First-principles data

## TiAl2 (Cmmm), -1% biaxial strain in the (100) plane
HSE03 results
lowest optical phonon at the zone centre (negative if imaginary): 222.8 cm⁻¹

## ordered Zr0.5Ti0.5Se2 (#2)
r²SCAN results
remark: doubtful: this method may have relaxed the cell to another structure than the given one
highest zone-centre vibration of the computed cell: 279.8 cm⁻¹

## NiCu2SiO4 (#10), +0.8% uniaxial deformation along [001]
HSE results
calculated band gap: 2.94 eV

## CsMgAuSe2 (Cmme)
MACE-MPA-0 (machine-learned potential) results
energy of formation: -0.99 eV per atom

## ordered Hg0.5Zn0.5S (#33), ε_biax = +2% in the (001) plane
r²SCAN results
lowest optical phonon at the zone centre (negative if imaginary): 29.43 cm⁻¹

## Ga3Co4Mn (#166), ε_biax = -3.6% in the (0001) plane
HSE results
remark: doubtful: the run may have ended in a false, metastable or unconverged electronic or spin state
net moment: 1.22 μB per atom

## ordered Hf0.5Zr0.5SiO4 (#82), ε_biax = +1.2% in the (001) plane
HSEsol results
calculated smallest direct gap: 6.115 eV

## GeNi3Si2 (#99), using the PtNi3Si2 cell parameters
HSE results
density of states within about 0.2 eV of the Fermi level: 0.303 states/eV per atom